Simulation summary

the gas-phase ligand exchange IrF6 + BCl3 → IrClF5 + BCl2F; CCSD(T)//ωB97X-D3(BJ) (remark: not checked against measurements; strong spin-orbit coupling is left out); Δ_rH(298 K) -100.0 kJ mol⁻¹
gaseous MoO2, 10 Pa in 100 Pa of N2; unimolecular rate theory on CCSD(T)//PBE0-D3(BJ) (remark: the same calculation in ωB97M-V missed its lab check on main-group rates; a large T1 diagnostic); upper bound on the total one-step unimolecular decomposition rate constant, as log10(k/s⁻¹), at 100 °C -77.0; upper bound on the total one-step unimolecular decomposition rate constant, as log10(k/s⁻¹), at 200 °C -58.7; upper bound on the total one-step unimolecular decomposition rate constant, as log10(k/s⁻¹), at 300 °C -46.8; upper bound on the total one-step unimolecular decomposition rate constant, as log10(k/s⁻¹), at 400 °C -38.4
SiH2CH2CHCH2* → SiHCH2CHCH2* + H* step on the Si-terminated IrSi(011) slab (axes b < a < c); optB88-vdW//rev-vdW-DF2 (remark: not checked against measurements); surface reaction energy ΔE, each adsorbate in its own cell -0.12 eV
an extra Ga atom in organosilicate glass (SiCOH) with one methyl group to three Si, charge +1, mean over cells; HSE06 on r²SCAN geometries (remark: not checked against measurements; the glass is a bond-switching model); activation barrier for moving 10 Å from the ground-state site 0.47 eV
antipolar HfO2, orthorhombic, SG 61 (Pbca), clamped to the polar phase's (101) plane at +2% biaxial strain, in its own lowest orientation; GGA-PBEsol (remark: not checked against measurements); energy above the polar Pca2_1 film -9.1 meV per formula unit
shorted metal-ferroelectric-metal structure of Pca2_1 Hf0.5Zr0.5O2(001) with B-terminated TiB2(0001) as top and bottom electrodes, 8 cation planes thick, ordered alloy, AlB2-type TiB2 strained to fit the film, abrupt single-domain model, polarization counted from cubic fluorite; PBEsol on r²SCAN+rVV10 geometries (remark: not checked against measurements); out-of-plane electric field E_z inside the film (negative if antiparallel to P) 3.3 MV/cm
SiO2(101) (α-cristobalite, 4.9 F/nm²), etch step (*O)3SiF + HF(g) + HF(g) → (*O)2SiF2 + *OH + HF(g) (HF breaking the Si-O back bond, with a second HF as the proton's relay), 1.63 nm² cell; r²SCAN+rVV10; length of the newly formed Si–F bond in the product 1.58 Å; length of the newly formed O–H bond in the product 0.96 Å
bare Ru(0001), (diisopropylamino)silane adsorbed on a full inhibitor layer of (dimethylamino)trimethylsilane (bound by SiMe3(NMe2) → SiC5H14N* + ½ H2; 1.9 per nm²), 1.57 nm² cell; r²SCAN+rVV10 (remark: not checked against measurements); non-dissociative adsorption energy (negative if bound) -0.55 eV